Calculated properties

According to transition-state theory on optB88-vdW//r2SCAN+rVV10 (no better than guessing on published processes), the initial uptake of RuO4 after the inhibitor (dimethylamino)trimethylsilane (100 Pa; a full layer wherever it stays) on bare Ru(0001) versus methylated amorphous SiO2 (a model of SiOCH), with 2.8 Si-CH3 and 1.4 OH per nm² (precursor at 10 Pa) (remark: r2SCAN+rVV10 missed its lab check on sticking probabilities; first steps on ideal surfaces, not a film's selectivity; one patch of a glass that a learned potential made; the limits are for a further step that takes 1 s or no time; the slab may have a lower form; this approach missed its lab check on selectivity; uptake on Ru(0001) may be too high; uptake on SiOCH is rough) has a lower bound on the uptake rate on Ru(0001) relative to that on SiOCH at 350 °C, as log10 of 9.2 and an orders of magnitude by which uptake on Ru(0001) is faster than on SiOCH at 350 °C, upper limit of 11.9.